Simulation summary

| crystal | system | method | remark | result |
|---|---|---|---|---|
| H-terminated diamond(110) | neutral Ge atom on C's site, slab model with a 1.07 nm² lateral cell | r2SCAN+rVV10 | this method missed its lab check | ΔE_seg, 5th atomic layer → surface layer (< 0 if favourable) -3.20 eV; segregation energy from the fifth to the second atomic layer (negative if favorable) -1.19 eV; E_seg (atomic layer 5 → 3, negative if favorable) -0.29 eV; ΔE_seg from layer 5 to layer 4 (negative values favour segregation) -0.06 eV |
| clean cation-polar (A) GaAs(111)-2×2 surface | neutral Mg atom on Ga's site, slab model with a 1.66 nm² lateral cell | HSE06-D3(BJ)//r2SCAN+rVV10 | r2SCAN+rVV10 missed its lab check; a carrier lies partly on the slab's underside; its electronic state is in doubt | ΔE_seg, 5th atomic layer → surface layer (< 0 if favourable) -0.36 eV; E_seg (atomic layer 5 → 3, negative if favorable) -0.19 eV |